Simulation summary

Formula & Case & Functional & Remark & Charge state with minimum formation energy at the Si₀.₇₅Ge₀.₂₅ VBM [e] & Stable charge state at the CBM of Si₀.₇₅Ge₀.₂₅ [e] \\
\hline
Si dangling bond with three Si back-bonds near the SiO₂/Si₀.₇₅Ge₀.₂₅(001) interface, the Si₀.₇₅Ge₀.₂₅ strained to Si & d_int = 0.8 Å (in Si₀.₇₅Ge₀.₂₅, from interface #2) & TASK & one site in one model; shallow levels aren't counted & 0.00 & -1 \\
Si dangling bond (back-bonded to two Ge and one O) near the HfO₂/SiO₂/Si₀.₇₅Ge₀.₂₅(001) interface with Si₀.₇₅Ge₀.₂₅ strained to Si & 0.4 Å into the Si₀.₇₅Ge₀.₂₅ from interface 4, lower (001) face of Si₀.₇₅Ge₀.₂₅ against SiO₂ & TASK & one site in one model; shallow levels aren't counted & 0.00 & -1 \\